{"compound": "ordered ZnTe0.25Se0.75", "space_group": "P-43m", "system": "start: HSE06", "method": "G0W0 from HSE06 (with r²SCAN's spin-orbit coupling added)", "spin-orbit-corrected minimum direct gap from HSE06-based G₀W₀ [eV]": 2.42, "excess of the smallest direct quasiparticle bandgap over the fundamental one in one-shot GW from HSE06, with spin–orbit interaction [eV]": 0.00}
{"compound": "weberite O7Sb2Sr2", "system": "start: HSE06", "method": "G0W0 from HSE06 (with r²SCAN's spin-orbit coupling added)", "spin-orbit-corrected minimum direct gap from HSE06-based G₀W₀ [eV]": 4.83, "excess of the smallest direct quasiparticle bandgap over the fundamental one in one-shot GW from HSE06, with spin–orbit interaction [eV]": 0.31}